transition-state theory on r2SCAN+rVV10 gives isolated Sb(ads) at step B (triangular microfacet) of Au(111) (remark: this method missed its lab check on barriers) a per-path rate constant for adatom hopping on the terrace at 25 °C of 1.4e+10 s⁻¹ and a per-path rate constant for adatom hopping on the terrace at 100 °C of 3.9e+10 s⁻¹.

transition-state theory on PBEsol predicts that isolated Pt(ads) at step B (triangular microfacet) of Hf(0001) (remark: the same calculation in r2SCAN+rVV10 missed its lab check on barriers) has a per-path rate constant for adatom hopping on the terrace at 25 °C of 6.5e+06 s⁻¹, a per-path rate constant for adatom hopping on the terrace at 100 °C of 8.2e+07 s⁻¹, a per-path rate constant for adatom hopping on the terrace at 250 °C of 1.5e+09 s⁻¹ and a per-path rate constant for adatom hopping on the terrace at 400 °C of 7.4e+09 s⁻¹.